DFT results

Crystal, Symmetry, Case, Functional, Remark, Result
CuAu-I ordered InGaAs2, P-4m2, "vacancy of Ga next to interstitial H, In and Ga in alternate (001) planes (the real alloy is mostly random), charge -2, atom: As with 1 H at 1.51 Å, 1 Ga at 2.46 Å and 2 In at 2.62 Å, 1.5 Å from the defect", DFT-r2SCAN, -, Bader charge of As (ground state) -0.29 e; change in the Bader charge of As (from the perfect crystal) 0.40 e
hexagonal Al1 N1, #186, "(101̄0) cleavage through a layer of substitutional As on N sites, wurtzite structure, 1.62 As per nm² or 1 per 4 primitive cells of the plane, neutral cell, cut between atomic planes 1.79 Å apart, with Al and N outermost on both sides, with As in the crystal before cleaving", DFT-r2SCAN, -, Bader charge of As -2.22 e; shortest As-Al distance 2.232 Å; expansion normal to the sheet 0.15 Å
wurtzite GaN, P63mc, "As on N's site next to interstitial Ga, charge +1, atom: As with 5 Ga at 2.30 to 2.43 Å, part of the defect", DFT-r2SCAN, -, Bader charge of As (ground state) -1.01 e
"Ru(0001), with a quarter layer of O in hcp hollows (2×2)", -, "As atom (bonded to 3 Ru of the surface) of reacted AsH3 (split into As (on Ru) and 3 × H (on Ru)), coverage 0.99 per nm²", r2SCAN on r2SCAN+rVV10 geometries, other products may be lower, "Bader charge of As (ground state) 0.17 e; Bader charge of As (with the core hole, counting its charge) -0.14 e; adsorbate's gain of Bader electrons with the core hole (which overstates the charge transfer) 1.32"
Au, Fm-3m, As on Au's site at the intrinsic stacking fault on (111), r2SCAN (VASP), -, Bader charge of As (on the site nearest the fault plane) 0.2 e; shortest As-Au distance (on the site nearest the fault plane) 2.860 Å; displacement of As off its site (on the site nearest the fault plane) 0.11 Å; Bader charge of As (far from the fault) 0.2 e; shortest As-Au distance (far from the fault) 2.922 Å; displacement of As off its site (far from the fault) 0.00 Å
cubic Ga1 P1, #216, "As_Ga at the (110) APB, after sliding sideways from the ideal structure, charge 0", r2SCAN (VASP), -, Bader charge of As (on the site nearest the fault plane) 0.1 e; shortest As-P distance (on the site nearest the fault plane) 2.397 Å; displacement of As off its site (on the site nearest the fault plane) 0.20 Å; Bader charge of As (far from the fault) 0.4 e; shortest As-P distance (far from the fault) 2.502 Å; displacement of As off its site (far from the fault) 0.00 Å
InP, F-43m, "As on In's site at the intrinsic stacking fault on (111), charge 0", r2SCAN (VASP), -, Bader charge of As (on the site nearest the fault plane) 0.4 e; shortest As-P distance (on the site nearest the fault plane) 2.551 Å; displacement of As off its site (on the site nearest the fault plane) 0.02 Å; Bader charge of As (far from the fault) 0.4 e; shortest As-P distance (far from the fault) 2.550 Å; displacement of As off its site (far from the fault) 0.00 Å
zinc blende AlAs, #216, "vacant Al site, charge -3", DFT-r2SCAN, -, Bader charge of As (mean over 4 atoms 2.2 Å from the defect's centre) -1.79 e; Bader charge of Al (mean over 12 atoms 3.9 Å from the defect's centre) 1.96 e
zinc blende GaAs, #216, "interstitial Li atom, charge +1", DFT-r2SCAN, -, Bader charge of As (mean over 4 atoms 2.5 Å from the defect's centre) -0.81 e; Bader charge of Ga (mean over 6 atoms 2.9 Å from the defect's centre) 0.63 e; Bader charge of As (mean over 5 atoms 4.7 Å from the defect's centre) -0.66 e
hexagonal In1 N1, #186, "As solute atom at an In lattice site near the I1 SF on (0001), charge 0", DFT-r2SCAN, the charge may not stay on the guest, Bader charge of As (on the site nearest the fault plane) 2.12 e; distance from As to its nearest atom (on the site nearest the fault plane) 1.856 Å; Bader charge of As (far from the fault) 2.12 e; distance from As to its nearest atom (far from the fault) 1.856 Å; relaxation volume (far from the fault) -3.9 Å³